Calculated properties

CaNi4Ge6 (I-42m) was studied in TM, where its electronic DOS in a window of about ±0.4 eV centered on the Fermi energy equals 0.440 states/eV per atom.

Within r2SCAN, PdAuCu4Al6 (I4/mmm) (remark: doubtful) is found to have an electronic DOS in a window of about ±0.4 eV centered on the Fermi energy of 0.214 states/eV per atom.

Within HSE06, the point defect Va_{As} (q = 0) (site 1 of 2) in Y6As3TeS2 (C2/m) (36 atoms/cell) is found to have an electronic DOS in a window of about ±0.4 eV centered on the Fermi energy of 0.335 states/eV per atom.

Within optPBE-vdW, Ti6Ga2As (P-62m) is found to have an electronic DOS in a window of about ±0.4 eV centered on the Fermi energy of 0.946 states/eV per atom.

Within r2SCAN+rVV10, Fe substituting for Pt in BaMgPt2Al (I-4m2) (1 in 10) is found to have an electronic DOS in a window of about ±0.4 eV centered on the Fermi energy of 0.459 states/eV per atom, a spin polarization around the Fermi energy of -4.17 %, a net spin magnetisation per cell of 2.785 μB and a largest on-site spin moment of 2.963 μB.

Within r2SCAN, Hf6PtAl2 (P-62m) is found to have an electronic DOS in a window of about ±0.4 eV centered on the Fermi energy of 0.764 states/eV per atom.

SrAu3Zn2 (P6/mmm) was studied in PBEsol, where its electronic DOS in a window of about ±0.4 eV centered on the Fermi energy equals 0.408 states/eV per atom, its Hill shear modulus equals 28.30 GPa, its Young's modulus (Voigt–Reuss–Hill average) equals 77.19 GPa, its single-crystal elastic constant C11 equals 117.4 GPa, its single-crystal elastic constant C12 equals 67.11 GPa and its single-crystal elastic constant C13 equals 88.77 GPa.

Within AM05, the point defect Sn_{Ni} (q = 0) in Y12Ni6Sn (Im-3) (38 atoms/cell) is found to have an electronic DOS in a window of about ±0.4 eV centered on the Fermi energy of 0.848 states/eV per atom.

BaLa2Cu (P-3m1) was studied in HSE06, where its electronic DOS in a window of about ±0.4 eV centered on the Fermi energy equals 1.511 states/eV per atom.

Within GAM, the point defect Pd_{Ni} (next to 12 Ni) in Ni3Cu3Al2 (P3m1) (dopant: Pd, 8.33%) is found to have an electronic DOS in a window of about ±0.4 eV centered on the Fermi energy of 0.795 states/eV per atom, a spin polarization around the Fermi energy of -50.03 %, a net spin magnetisation per cell of 5.62 μB and a largest on-site spin moment of 0.763 μB.

The point defect Ti_{Nb} (site 3 of 3) in NbSe2 (P-6m2) (on 1 of 12 sublattice sites) was studied in r2SCAN+D3(BJ), where its electronic DOS in a window of about ±0.4 eV centered on the Fermi energy equals 0.650 states/eV per atom, its spin polarization around the Fermi energy equals 9.33 % and its largest on-site spin moment equals 0.552 μB.

Within r2SCAN-L, the point defect Lu_{Sc} (next to 2 In and 10 Sc) in Sc7In (Fm-3m) (on 1 of 28 sublattice sites) (remark: doubtful: the average over energy may be far from the value at the Fermi level itself, and can even change the other way) is found to have an electronic DOS in a window of about ±0.4 eV centered on the Fermi energy of 1.527 states/eV per atom.